Zr3CuAl3Sn2 in P-62m by PET-MAD-S 1.6 (machine-learned potential) => bulk modulus 105 GPa
Freon 13 (CClF3) in Cmc21, #36 by rVV10 (remark: without LO-TO splitting) => highest zone-center phonon frequency 1080 cm-1
AlGa2N2P in Imm2, #44 by WC => formation energy -0.51 eV/atom
AlBa3O in Pm-3m, #221 by rMS-RPBEl => volume 33.6 Å³/atom